Calculated properties

| Crystal | Symmetry | Functional | Permittivity at 633 nm (ε1) | Permittivity at 633 nm (ε2) |
|---|---|---|---|---|
| BaAl3Ge2 | C2/m | r2SCAN | 15 | 23 |